{"compound": "monoclinic BiO7W2", "space_group": "P2/c, no. 13", "method": "r²SCAN", "calculated density [g/cm3]": 8.61, "formation energy ΔE_cp relative to the most competing phases [meV/atom]": 39, "atomization energy per atom [eV/atom]": 5.87, "density of states at the Fermi level [per eV per atom]": 0.25}
{"compound": "triclinic H10MgRb2Si2Zn2", "space_group": "P-1, no. 2", "method": "r²SCAN", "calculated density [g/cm3]": 2.17, "formation energy ΔE_cp relative to the most competing phases [meV/atom]": 58, "atomization energy per atom [eV/atom]": 2.41}
{"compound": "Pt2Zn", "space_group": "P2/m", "method": "r²SCAN", "calculated density [g/cm3]": 17.28, "formation energy ΔE_cp relative to the most competing phases [meV/atom]": 30, "atomization energy per atom [eV/atom]": 4.70, "density of states at the Fermi level [per eV per atom]": 0.56}
{"compound": "triclinic F6SbTe2", "space_group": "P-1, no. 2", "method": "r²SCAN+rVV10", "calculated density [g/cm3]": 4.90, "formation energy ΔE_cp relative to the most competing phases [meV/atom]": 54, "atomization energy per atom [eV/atom]": 3.47}
{"compound": "ZnAl8As6Se4", "space_group": "C222", "method": "r²SCAN+rVV10", "calculated density [g/cm3]": 3.96, "formation energy ΔE_cp relative to the most competing phases [meV/atom]": 9, "atomization energy per atom [eV/atom]": 3.94}
{"compound": "tetragonal ordered Zr0.0625Ti0.9375O2", "space_group": "I-4m2, no. 119", "method": "r²SCAN", "calculated density [g/cm3]": 3.95, "formation energy ΔE_cp relative to the most competing phases [meV/atom]": 10, "atomization energy per atom [eV/atom]": 6.82}
{"compound": "cubic AlSe4Ti2", "space_group": "Fd-3m, no. 227", "method": "r²SCAN+rVV10", "calculated density [g/cm3]": 4.78, "formation energy ΔE_cp relative to the most competing phases [meV/atom]": 37, "atomization energy per atom [eV/atom]": 4.68, "density of states at the Fermi level [per eV per atom]": 0.05}
{"compound": "tetragonal Ge2K2O7Si", "space_group": "P-421m, no. 113", "method": "r²SCAN+rVV10", "calculated density [g/cm3]": 3.41, "atomization energy per atom [eV/atom]": 5.13}
{"compound": "tetragonal S4Se3Ta17", "space_group": "P4mm, no. 99", "method": "r²SCAN+rVV10", "calculated density [g/cm3]": 13.45, "formation energy ΔE_cp relative to the most competing phases [meV/atom]": 104, "atomization energy per atom [eV/atom]": 7.23, "density of states at the Fermi level [per eV per atom]": 0.45}
{"compound": "hexagonal MnNbSi", "space_group": "P-62m, no. 189", "method": "SCAN", "calculated density [g/cm3]": 6.85, "density of states at the Fermi level [per eV per atom]": 0.54}
{"compound": "In", "space_group": "P-6m2", "measured": "In (distorted fcc, I4/mmm): density = 7.3 g/cm³; In (tetragonal, I4/mmm): cohesive energy = 2.52 eV per atom", "method": "r²SCAN+rVV10", "calculated density [g/cm3]": 7.29, "formation energy ΔE_cp relative to the most competing phases [meV/atom]": 19, "atomization energy per atom [eV/atom]": 2.63, "density of states at the Fermi level [per eV per atom]": 0.42}
{"compound": "orthorhombic Cl2Cu3O", "space_group": "Imm2, no. 44", "method": "r²SCAN", "calculated density [g/cm3]": 4.71, "formation energy ΔE_cp relative to the most competing phases [meV/atom]": 73, "atomization energy per atom [eV/atom]": 3.44, "density of states at the Fermi level [per eV per atom]": 0.21}